We ran ωB97X-D3(BJ) on the entrance-channel complex of the gas-phase NbHCl4 + BH3 → NbH2Cl3 + BH2Cl exchange reaction (S = 0) and found that its Nb-Cl distance (bond that the reaction breaks) is 2.29 Å, its Nb-Cl Mayer bond order (bond that the reaction breaks) is 1.15, its B-H distance (bond that the reaction breaks) is 1.26 Å, its B-H Mayer bond order (bond that the reaction breaks) is 0.64, its Nb-H distance (bond that the reaction forms) is 2.01 Å and its Nb-H Mayer bond order (bond that the reaction forms) is 0.29.